Simulation summary

At the DFT-r2SCAN level, ordered ScIn0.5Ga0.5O3 (R3) shows a highest Γ-point phonon frequency of the simulation cell of 649.7 cm-1 and a ΔH_mix relative to ScInO3 (R3c) and ScGaO3 (R3c) of 12.29 meV per atom. At the DFT-PBEsol level, a slab cut parallel to the (010) plane of ordered ThSi0.5Ge0.5 (thickness ≈ 12 Å, indices referred to the ordered cell) shows a WF of 3.45 eV. According to DFT-PBEsol, AlO8RhTa2 (Imm2) has an incompressibility of 238 GPa. At the DFT-PBEsol level, the (101) facet of CuAl2-type chromium diantimonide (film thickness 4.2 Å) shows a magnetization M of 1.25 μB per atom. At the DFT-r2SCAN level, an indium-for-zinc substitution in zinc germanium dinitride (ZnGeN2) (R-3m) (1/7 substitution) shows a lattice parameter a of 2.991 Å, a unit-cell edge length c of 15.27 Å, a mean dopant-site bond length (CN = 6) of 2.256 Å and a volume change per atom of 3.462 %. According to PET-MAD-S 1.6 (machine-learned potential), Li7Ag2N3 (R-3m) has a modulus of rigidity (Hill average) of 37.81 GPa, a Young's modulus (Voigt–Reuss–Hill average) of 94.83 GPa, an elastic constant C11 of 109.7 GPa, an elastic constant C12 of 36.17 GPa, an elastic constant C13 of 16.11 GPa and an elastic constant C33 of 245.6 GPa. According to rev-vdW-DF2, a sheet of HfTiS6 has a theoretical E_gap of 0.58 eV. According to HSE06@PBE, the (100) facet of hafnium dioxide (HfO2) (Pca21) (film thickness 10.4 Å) has an electron affinity (EA) of 2.42 eV. In experiments on HfO2 (phase not stated), the electron affinity is 2.7 eV. According to WC, vanadium monoarsenide (VAs) (P63/mmc) has an electronic density of states near the Fermi level (within about 0.4 eV) of 0.724 states/eV per atom. At the MACE-MPA-0 (machine-learned potential) level, a phosphorus-for-nitrogen substitution (site 1 of 4) in ordered Ga0.75Al0.25N (P3m1) (1/16 substitution) shows an energy of substitution of 2.96 eV. At the DFT-r2SCAN level, the (101) facet of tetragonal thallium indium telluride (I4/mcm) (film thickness 10.9 Å) shows an E_vac − E_VBM of 5.07 eV. According to MACE-MPA-0 (machine-learned potential), ordered In0.75Ga0.25Sb0.25P0.75 (R3m) has a modulus of rigidity (Hill average) of 26.01 GPa, a Young's modulus (Voigt–Reuss–Hill average) of 68.14 GPa, a highest Γ-point phonon frequency of the simulation cell of 306.2 cm-1, a ΔH_mix relative to In4SbP3 (P-43m) and Ga4SbP3 (P-43m) of 7.278 meV per atom, a Poisson's ratio (Hill) of 0.310 and an empirical Vickers hardness estimate of 3.927 GPa. According to PW91, the (111) facet of L12 lanthanum tristannide (film thickness 5.5 Å) (remark: doubtful: it includes the strain energy of another functional's geometry) has a surface energy of 0.48 J/m^2. At the DFT-PBEsol level, an indium-for-silver substitution (site 8 of 9) in Ag13Mg3 (P4mm) (1/26 substitution) (remark: doubtful) shows an energy of substitution of 0.12 eV. At the DFT-PBEsol level, a lead-for-gallium substitution (next to 3 As and 1 Sb) in AsGa2InSb2 (P3m1) (1/8 substitution) shows an energy of substitution of 0.74 eV. According to MACE-MPA-0 (machine-learned potential), a neutral missing manganese atom in AlMn2Nb (Fm-3m) (32-atom cell, chemical potentials of the pure elements) has a formation enthalpy of 1.32 eV.